Computed values

r2SCAN run on Mg2N2Ti3 [P-3m1, trigonal], (0001) face (remark: on (0001), nearest to Mg) finished: r2SCAN E_act for surface dissociation of H2O (gas-phase initial state) = 0.17 eV, ΔE‡_diss(H2O*, r²SCAN) = 0.58 eV, r2SCAN transition-state energy for H2O dissociation = 0.17 eV
r2SCAN run on Ti2Ta3Au2 [I4/mmm], (001) surface (remark: on (001), O next to Ti, H to Au and Ti) finished: r2SCAN E_act for surface dissociation of H2O (gas-phase initial state) = 0.81 eV, ΔE‡_diss(H2O*, r²SCAN) = 1.12 eV, r2SCAN transition-state energy for H2O dissociation = 0.81 eV, r2SCAN dissociative adsorption energy of H2O (adjacent fragments) = -0.51 eV
r2SCAN run on rock-salt HfN [Fm-3m], (100) surface (remark: on (100), with the saddle 0.43 eV below the gas) finished: r2SCAN E_act for surface dissociation of H2O (gas-phase initial state) = 0.00 eV
r2SCAN run on AlGaNiPt5 [P4/mmm, tetragonal], (112) face (remark: on (112), with the saddle 0.15 eV below the gas) finished: r2SCAN E_act for surface dissociation of H2O (gas-phase initial state) = 0.00 eV
r2SCAN run on As5STh3 [P21/c, monoclinic], (30-2) face (remark: on (30−2), with the saddle 0.81 eV below the gas) finished: r2SCAN E_act for surface dissociation of H2O (gas-phase initial state) = 0.00 eV
r2SCAN run on AlHf2N MAX phase [P63/mmc, hexagonal], (0001) face (remark: on the Hf side of (0001), with the saddle 0.62 eV below the gas) finished: r2SCAN E_act for surface dissociation of H2O (gas-phase initial state) = 0.00 eV
r2SCAN run on ScCoPt5Sn [P4/mmm], (112) surface (remark: on (112), with the saddle 0.55 eV below the gas) finished: r2SCAN E_act for surface dissociation of H2O (gas-phase initial state) = 0.00 eV
r2SCAN run on ScPdB3 [Cmcm], (010) surface (remark: on (010), O next to Pd, H to B) finished: r2SCAN E_act for surface dissociation of H2O (gas-phase initial state) = 0.69 eV, ΔE‡_diss(H2O*, r²SCAN) = 1.14 eV, r2SCAN transition-state energy for H2O dissociation = 0.69 eV, r2SCAN dissociative adsorption energy of H2O (adjacent fragments) = -0.01 eV
r2SCAN run on Cu3SnS4 [I-42m], (102) surface (remark: on (102), with the saddle 0.32 eV below the gas) finished: r2SCAN E_act for surface dissociation of H2O (gas-phase initial state) = 0.00 eV
r2SCAN run on Co2MoN3 [Imm2, orthorhombic], (031) face (remark: on the N side of (031), O next to Co, H to Co and N) finished: r2SCAN E_act for surface dissociation of H2O (gas-phase initial state) = 0.47 eV, ΔE‡_diss(H2O*, r²SCAN) = 0.79 eV, r2SCAN transition-state energy for H2O dissociation = 0.47 eV
r2SCAN run on Mn3N [Cmmm, orthorhombic], (010) face (remark: on (010), O next to Mn, H to Mn and N) finished: r2SCAN E_act for surface dissociation of H2O (gas-phase initial state) = 0.43 eV, ΔE‡_diss(H2O*, r²SCAN) = 0.78 eV, r2SCAN transition-state energy for H2O dissociation = 0.43 eV
r2SCAN run on Co3Ir2Ni [Pm, monoclinic], (010) face (remark: on the Co2Ir side of (010), O next to Co, H to Ir) finished: r2SCAN E_act for surface dissociation of H2O (gas-phase initial state) = 0.32 eV, ΔE‡_diss(H2O*, r²SCAN) = 0.79 eV, r2SCAN transition-state energy for H2O dissociation = 0.32 eV
r2SCAN run on Au6Hf11N6 [Cmcm, orthorhombic], (010) face (remark: on the Hf side of (010), with the saddle 0.91 eV below the gas) finished: r2SCAN E_act for surface dissociation of H2O (gas-phase initial state) = 0.00 eV
r2SCAN run on Ni2Ge (dinickel germanide) [P4/nmm, tetragonal], (111) face (remark: on (111), next to Ni) finished: r2SCAN E_act for surface dissociation of H2O (gas-phase initial state) = 0.60 eV, ΔE‡_diss(H2O*, r²SCAN) = 0.99 eV, r2SCAN transition-state energy for H2O dissociation = 0.6 eV
r2SCAN run on ScNi2Pt9CuZn3 [Pmmm], (101) surface (remark: on the ScNiPt5Zn side of (101), with the saddle 0.62 eV below the gas) finished: r2SCAN E_act for surface dissociation of H2O (gas-phase initial state) = 0.00 eV
r2SCAN run on Cu3Au-type MgPt3, (111) face (remark: on (111), nearest to Mg and Pt) finished: r2SCAN E_act for surface dissociation of H2O (gas-phase initial state) = 0.08 eV, ΔE‡_diss(H2O*, r²SCAN) = 0.80 eV, r2SCAN transition-state energy for H2O dissociation = 0.08 eV, r2SCAN dissociative adsorption energy of H2O (adjacent fragments) = -0.56 eV
r2SCAN run on As9S7Y8 [Pm, monoclinic], (001) face (remark: on the AsS3 side of (001), O next to Y, H to S) finished: r2SCAN E_act for surface dissociation of H2O (gas-phase initial state) = 0.25 eV, ΔE‡_diss(H2O*, r²SCAN) = 1.02 eV, r2SCAN transition-state energy for H2O dissociation = 0.25 eV, r2SCAN dissociative adsorption energy of H2O (adjacent fragments) = 0.11 eV
r2SCAN run on NiCu47Ge6 [Pm], (001) surface (remark: on the NiCuGe side of (001), next to Cu and Ni) finished: r2SCAN E_act for surface dissociation of H2O (gas-phase initial state) = 0.12 eV, ΔE‡_diss(H2O*, r²SCAN) = 0.73 eV, r2SCAN transition-state energy for H2O dissociation = 0.12 eV, r2SCAN dissociative adsorption energy of H2O (adjacent fragments) = -1.04 eV
r2SCAN run on AuRhTa2 [P4/nmm, tetragonal], (001) face (remark: on (001), next to Au) finished: r2SCAN E_act for surface dissociation of H2O (gas-phase initial state) = 1.24 eV, ΔE‡_diss(H2O*, r²SCAN) = 1.50 eV, r2SCAN transition-state energy for H2O dissociation = 1.24 eV, r2SCAN dissociative adsorption energy of H2O (adjacent fragments) = 0.62 eV
r2SCAN run on Ca2LaO7Ru2 [Cmc21, orthorhombic], (100) face (remark: on (100), with the saddle 1.05 eV below the gas) finished: r2SCAN E_act for surface dissociation of H2O (gas-phase initial state) = 0.00 eV
r2SCAN run on CrB-type scandium monosilicide, (010) face (remark: on (010), with the saddle 0.26 eV below the gas) finished: r2SCAN E_act for surface dissociation of H2O (gas-phase initial state) = 0.00 eV
r2SCAN run on Au2N3Ti4 [P-3m1, trigonal], (0001) face (remark: on (0001), next to Au) finished: r2SCAN E_act for surface dissociation of H2O (gas-phase initial state) = 1.58 eV, ΔE‡_diss(H2O*, r²SCAN) = 1.84 eV, r2SCAN transition-state energy for H2O dissociation = 1.58 eV, r2SCAN dissociative adsorption energy of H2O (adjacent fragments) = 1.26 eV
r2SCAN run on Pd19Tl5 [Pmm2, orthorhombic], (001) face (remark: on the Pd5Tl side of (001), next to Pd) finished: r2SCAN E_act for surface dissociation of H2O (gas-phase initial state) = 0.24 eV, ΔE‡_diss(H2O*, r²SCAN) = 0.70 eV, r2SCAN transition-state energy for H2O dissociation = 0.24 eV, r2SCAN dissociative adsorption energy of H2O (adjacent fragments) = -0.33 eV
r2SCAN run on K2NiF4-type O4Sr2V, (001) face (remark: on (001), with the saddle 0.78 eV below the gas) finished: r2SCAN E_act for surface dissociation of H2O (gas-phase initial state) = 0.00 eV